DFT results

Q: What does GGA-PBEsol give for Al4CoTi2 (No. 8)?
A: The volume is 14.7 Å³/atom.

Task: estimate the AM05 result for NbHf2Te6 (No. 12) (remark: doubtful: it includes the strain energy of another functional's geometry).
Answer: formation energy -0.64 eV/atom

Q: What does rev-vdW-DF2 give for TaCu3S3Te (No. 160) (+2% [1-100] uniaxial strain) (remark: doubtful)?
A: The electron effective mass is 1.15 m_e.

Task: estimate the HSE06 hybrid DFT result for PdNiSn6 (P-1).
Answer: theoretical band gap 0.00 eV

Q: What does PET-OMAD-S (machine-learned potential) give for InB2P2Sb (No. 156)?
A: The bulk modulus is 91 GPa.

Q: What does MACE-MPA-0 (machine-learned potential) give for SnNiFe2 (No. 123) (lattice fixed to that of Ir2NiSn)?
A: The lowest optical phonon at the zone centre (negative if imaginary) is -25.37 cm⁻¹.

Task: estimate the GGA-PBEsol result for PtMo3B4 (No. 47).
Answer: volume 10.3 Å³/atom

Task: estimate the r2SCAN meta-GGA result for La3PbB (Pm-3m).
Answer: volume 30.5 Å³/atom